First-principles data

r2SCAN meta-GGA predicts that ordered Ga₀.₃Al₀.₇ [#119] has a volume of 16.5 Å³ per atom. r2SCAN meta-GGA predicts that LaInO2 [R-3m] has a formation energy of -2.31 eV per atom. r2SCAN+rVV10 predicts that CaCuSb [#194] has a width of the hyperbolic range of photon energy of 0.00 eV, a chroma C* of 3, a lightness L* of 79, a redness a* of -2, a yellowness b* of 1 and a share of sunlight that a flat surface absorbs of 54 %. r2SCAN+rVV10 gives RbHI₂ [#140] a shear modulus of 5.9 GPa and a Young's modulus of 15.2 GPa. a learned potential, harmonic, on a structure that the potential relaxed and DFT didn't gives GdMn₂H₆ [#216] (element: H) a lowest optical phonon at Γ (negative if imaginary) by a learned potential of -63 cm⁻¹, a highest phonon at Γ without the LO shift by a learned potential of 1742 cm⁻¹, a lowest phonon among the waves that double the cell (negative if imaginary) by a learned potential of -109 cm⁻¹, a most imaginary phonon (negative, or 0 if there is none) by a learned potential of -109 cm⁻¹ and a top of the phonon spectrum by a learned potential of 1768 cm⁻¹. r2SCAN+rVV10, from the optical spectrum gives Lu₂BiCl₂ [#164] a plasma energy of the free electrons of 3.13 eV. r2SCAN+rVV10 gives calcium hexafluorozirconate (CaZrF₆) [#148] a volume of 15.9 Å³ per atom. r2SCAN, of the electrons alone, at long wavelengths gives YB₇O₁₂ [#147] a refractive index of 1.602 and a birefringence of 0.113. r2SCAN+rVV10 predicts that Na₄In₂H [#65] has a ratio of the second-greatest to the greatest of the three principal plasma energies of 0.85. r2SCAN meta-GGA gives Tl4SnO4 [I41/a] a formation energy of -0.95 eV per atom. r2SCAN, of the electrons alone, at long wavelengths gives Li₂PbGeO₄ [#121] a refractive index of 2.086 and a birefringence of 0.017. r2SCAN+rVV10 with independent particles and HSE06's gap, where absorption reaches 1 per μm gives orthorhombic silicon disulfide (remark: by direct transitions alone, 0.74 eV above the indirect gap) a photon energy at which absorption reaches 1 per μm of 4.59 eV. r2SCAN meta-GGA predicts that NaCu₃S₈ [#148] has a calculated band gap of 0.00 eV. HSE06 hybrid DFT predicts that Be₁₀P₂Se₇ [#156] has a calculated band gap of 2.18 eV. r2SCAN meta-GGA predicts that AuSnSb [#198] has a calculated band gap of 0.00 eV. HSE06 hybrid DFT gives BaP2 [P21/c] a calculated band gap of 1.12 eV. GGA-PBEsol predicts that CaPd₂Al₂ [#139] (wavelength: 633, thickness: 10) has a yellowness b* of 23, a chroma C* of 23, a share of sunlight that a flat surface absorbs of 23 %, a transmittance of daylight through a film 10 nm thick of 47 %, a width of the hyperbolic range of photon energy of 0.00 eV and a contrast of the reflectance between polarisations at 633 nm of 4 points. r2SCAN meta-GGA gives Mg₅In [#164] a density of 2.84 g/cm³, an energy above competing phases of 57 meV/atom, a cohesive energy of 1.84 eV/atom and a states at Fermi level of 0.40 per eV per atom. r2SCAN meta-GGA gives ordered Ba₀.₇₅Sr₀.₂₅B₂S₄ [#89] a free path beyond which half of the heat is carried at 300 K by the Boltzmann equation in r2SCAN of 18.8 nm, a mean lattice thermal conductivity with one isotope of each element at 300 K by the Boltzmann equation in r2SCAN of 7.69 W/(m K) and a share of the heat-carrying phonons' scattering that is by four-phonon collisions at 300 K by the Boltzmann equation in r2SCAN of 5 %. r2SCAN, from the optical spectrum predicts that Na₃Pd₄As₄ [#47] has a plasma energy of the free electrons of 3.56 eV. r2SCAN+rVV10 gives BiScN₂ [#166] a net magnetic moment of 0.00 μB per atom. GGA-PBEsol predicts that BaSi₈ [#166] has a mean linear thermal expansion at 300 K in the full quasi-harmonic approximation by PBEsol of 4.1 10⁻⁶/K and a share of the other modes' expansion at 300 K that stiffening modes cancel, by PBEsol of 18 %. r2SCAN meta-GGA gives ZnPbP14 [Pnma] a net magnetic moment of 0.00 μB per atom. r2SCAN+rVV10 gives Cs₂NaGaI₆ [#87] a calculated least direct gap of 0.91 eV. r2SCAN+rVV10 gives Rb₂MgCl₄ [#139] a net magnetic moment of 0.00 μB per atom. r2SCAN+rVV10 gives LaVGe3 [P63/mmc] a volume of 19.5 Å³ per atom. r2SCAN+rVV10 predicts that Rb4Sr2Sb2O [I4/mmm] has a volume of 32.0 Å³ per atom. r2SCAN meta-GGA predicts that LiPbP [P63mc] has a calculated band gap of 0.17 eV. Experiment gives Y5S7 (C2/m) a density of 4.18 g/cm³ (X-ray). r2SCAN meta-GGA gives Y5S7 [C2/m] a density of 4.04 g/cm³, an energy above competing phases of 1 meV/atom, a cohesive energy of 5.84 eV/atom and a states at Fermi level of 0.12 per eV per atom. derived from perturbation theory for the dielectric response (r2SCAN) gives YTeBr [#59] a difference between the two largest principal indices of 0.200. r2SCAN+rVV10, for the best-conducting or the mean polarisation predicts that Hf₃PdN [#63] has an energy of the lowest plasmon for the best-conducting or the mean polarisation of 15.64 eV. rev-vdW-DF2 gives GeHCl₃ [#173] a density of 2.33 g/cm³ and an energy above competing phases of 30 meV/atom.